We ran vdW-DF on the (010) monoclinic IrCu surface in C2/m, No. 12 (thickness t = 8.0 Å) (remark: doubtful: it includes the strain energy of another functional's geometry) and found that its surface energy is 2.10 J/m2.